First-principles data

C15 Co2Ti | PET-OMat-S (machine-learned potential) | lowest zone-center optical phonon frequency (negative if imaginary) 53.09 cm-1
ordered Cd0.5Mg0.5S0.5Se0.5 (space group P3m1, #156) | MACE-MPA-0 (machine-learned potential) | average volume per atom 27 A^3/atom
ordered Cd0.5Zn0.5S0.5Se0.5 (space group Pmm2, #25), +0.75% biaxial strain in the (100) plane | GGA-PBEsol | strain energy 0.743 meV/atom | ⟨σ∥⟩ (tension positive) 0.816 GPa
AlVRe2 (space group F-43m) | DFT-LDA | electronic density of states at the Fermi level N(EF) 0.955 states/eV per atom | mean Fermi speed 3.702 10⁵ m/s
Ni2SSe (space group P4mm) | rev-vdW-DF2 | theoretical energy band gap 0.0 eV
ordered Ge0.75Si0.25 (space group P3m1, #156), +6.75% shear strain between [0001] and [11-20] | GGA-PBEsol | strain energy 12.55 meV/atom | shear stress component 2.702 GPa
SnGaCo3Mn3 (space group P4mm, #99) | optB86b-vdW | magnetic moment per atom 1.3 μB/atom
NaMnSn3O8 (space group Cm) | PBE+U | a-axis length 14.69 Å | cell length b 3.236 Å | c 10.19 Å | interaxial angle β in the conventional cell 132.4 degrees